First-principles data

a-InGaZnO (In:Ga:Zn = 1:2:1), O atom (neighbours Ga at 1.79 Å (which has 3 O), Ga at 1.87 Å (4 O), Zn at 2.01 Å (4 O); 3.62 Å from the defect) at an O vacancy (charge +2; the missing O was bonded to 1 In, 1 Ga and 1 Zn; nearest metals In at 2.1 Å, Zn at 2.3 Å, Ga at 2.6 Å, Ga at 3.7 Å and Ga at 3.9 Å) by r2SCAN with half a core hole (remark: such values missed their lab check; a learned potential made the glass) → shift of the onset of the O K-edge absorption (relative to the same atom without the defect) -0.80 eV, shift of the centroid of the O K-edge absorption (relative to the same atom without the defect) -0.28 eV
clean monoclinic HfO2(001) surface, O atom (bonded to O, and to 2 Hf of the surface) of intact adsorbed O3, coverage 0.95 per nm² by r2SCAN ΔSCF on r2SCAN+rVV10 geometries (remark: not checked against measurements; the surface is metastable, as it has a lower form; at best metastable, as a reacted form is lower; a bond of the surface opens) → initial-state part of the O 1s shift (relative to O bonded to O in gaseous O3) -1.26 eV